{"formula": "cubic strontium lanthanum iron oxide (Sr3LaFe4O12)", "sg": "Im-3m", "xc": "r²SCAN", "remark": "doubtful", "spin polarisation near the Fermi level [%]": 0.24}
{"formula": "tetragonal BaMnPF", "sg": "P4/nmm", "case": "neutral Mn antisite on the P site, cell size N_atoms = 32", "xc": "PBEsol", "remark": "doubtful: the average over energy may be far from the value at the Fermi level itself, and can even change the other way", "spin polarisation near the Fermi level [%]": -32.87}
{"formula": "Ru5Ni3", "sg": "P3m1", "case": "Cu substituting for Ru (site 2 of 5), 20% Cu", "xc": "r²SCAN", "spin polarisation near the Fermi level [%]": -25.74, "net spin moment of the cell [μB]": 1.819, "largest spin moment on one atom [μB]": 0.674}
{"formula": "tetragonal silver manganese aluminum sulfide (Ag2MnAlS4)", "sg": "I-4", "xc": "LDA", "spin polarisation near the Fermi level [%]": 92.99, "largest spin moment on one atom [μB]": 4.166}